Computed values

wurtzite AlN (P63mc), Ir on Al's site, charge 0, spin 1, about C3v symmetry, nucleus: Al with 4 N at 1.89 to 1.90 Å, 5.4 Å from the atom with the most spin, mean of 3 alike
functional: r2SCAN on HSE06 geometries
remark: the isotropic part lacks core polarization
isotropic ²⁷Al hyperfine coupling a: 0.56 MHz
axial ²⁷Al hyperfine coupling b (A∥ = a + 2b): 0.13 MHz

α-Al2O3 (R-3c), vanadium (V, which isn't a vacancy) on Al's site, charge -1, spin 3/2, about C3 symmetry, nucleus: Al with 6 O at 1.80 to 2.00 Å, 3.23 Å from the atom with the most spin, mean of 3 alike
functional: DD-PBE0 on HSE06 geometries
remark: the isotropic part lacks core polarization
isotropic ²⁷Al hyperfine coupling a: 3.36 MHz
axial ²⁷Al hyperfine coupling b (A∥ = a + 2b): 0.61 MHz